Computed values

Within ωB97M-V//r²SCAN+rVV10, HF adsorbed on α-cristobalite SiO2(101) with 4.9 × 10¹⁴ single silanols per cm² (0.61 intact molecules per nm²) (remark: the same calculation in r2SCAN+rVV10 missed its lab check) is found to have an electronic adsorption energy ΔE_ads, exothermic negative of -0.63 eV.

BF3 on the fluorinated (001) surface of monoclinic HfO2 carrying 7.6 bridging F atoms per nm² (0.95 intact molecules per nm²) was studied in rev-vdW-DF2//r²SCAN+rVV10 (remark: not checked against measurements; one of several forms of this termination; the surface is metastable, as it has a lower form), where its electronic adsorption energy ΔE_ads, exothermic negative equals -1.16 eV.

WOCl4 adsorbed on Si(100)-(2×1), with one Cl on each dimer atom (coverage 0.85 per nm², intact) was studied in ωB97M-V//r²SCAN+rVV10 (remark: not checked against measurements), where its electronic adsorption energy ΔE_ads, exothermic negative equals -0.52 eV.

H2Se adsorbed on the clean α-Al2O3(0001) surface (0.73 intact molecules per nm²) was studied in RPBE-D3//r²SCAN+rVV10 (remark: not checked against measurements; at best metastable, as a reacted form is lower in r2SCAN+rVV10), where its electronic adsorption energy ΔE_ads, exothermic negative equals -0.92 eV.